formula	space group	case	method	ionization energy [eV]	observed
TlF (100)	Fm3̄m, #225	-	r2SCAN+rVV10	5.90	-
KFeS₂ (100)	P2₁/c, #14	-	DFT (r2SCAN)	4.46	-
KGaAl₂SnP₄ (213̄0)	P6₃mc, #186	-	r2SCAN+rVV10	4.34	-
wurtz-stannite Ag₂CdGeS₄ (010)	-	-	DFT (r2SCAN)	5.70	-
InGe2O6	P-31m	(10-11) surface	r2SCAN+rVV10	7.80	-
Pb₃Lu₂O₆ (112̄0)	R3̄c, #167	-	DFT (r2SCAN)	4.39	-
BaSr2SbN	P63/mmc	(10-10) surface	DFT (r2SCAN)	2.65	-
BaAgCuSiTe₄ (100)	I4̄, #82	-	DFT (r2SCAN)	4.74	-
Lu₂O₃ (100)	Pbcn, #60	-	DFT (r2SCAN)	4.75	-
Sb₂O(SO₄)₂ (001)	C2, #5	-	DFT (PBEsol)	6.44	-
Rb₂Pd (111)	Fm3̄m, #225	-	DFT (r2SCAN)	2.33	-
YBiZrO₅ (112̄0)	R3m, #160	-	r2SCAN+rVV10	5.28	-
Cs₄VSe₄ (110)	P4₂/nmc, #137	-	DFT (r2SCAN)	2.48	-
CsZr₂Ti₃NbO₁₃ (100)	P1̄, #2	-	DFT (r2SCAN)	6.17	-
stibioclaudetite (SbAsO₃)	-	(010) facet	r2SCAN+rVV10	6.07	-
Mg3Sb2	P-3m1	(0001) surface	DFT (r2SCAN)	4.08	Mg3Sb2 (P-3m1): ionisation energy 3.8 eV (photoemission threshold)
GeB4Se4	I-4	(110) surface	r2SCAN+rVV10	5.30	-
Cs₂LiAsO₃ (100)	P2₁/m, #11	-	DFT (r2SCAN)	3.09	-
LiBaGaP₂ (116)	I4̄m2, #119	-	DFT (r2SCAN)	4.11	-
Rb2Zn5Sb4	Cmcm	(100) surface	DFT (r2SCAN)	2.66	-
KAgTe (112̄4)	P6₃/mmc, #194	-	r2SCAN+rVV10	4.32	-
Rb2HgZn2GeTe6	C2/c	(001) surface	DFT (r2SCAN)	4.44	-
elpasolite Cs₂KFeF₆ (111)	-	-	DFT (r2SCAN)	4.52	-
Cs₂Ge₂Te₅ (100)	C2/c, #15	-	r2SCAN+rVV10	4.86	-
Ga₂Ti₂TaNbO₁₂ (010)	Cmm2, #35	-	r2SCAN+rVV10	7.72	-
BiRe₄S₈Br₂ (001)	P1̄, #2	-	r2SCAN+rVV10	5.99	-
PbNb₂O₆ (0001)	P3̄1m, #162	-	DFT (r2SCAN)	5.60	-
InN (100)	Pbam, #55	-	DFT (r2SCAN)	5.31	-
NaGaSnO₄ (001)	Pnma, #62	-	DFT (r2SCAN)	6.96	-
CH₂ClF (101)	P2₁, #4	-	r2SCAN+rVV10	7.77	-
chalcopyrite MgSiN₂ (110)	-	-	r2SCAN+rVV10	5.51	-
WO₃ (101̄0)	P6, #168	-	r2SCAN+U	8.07	-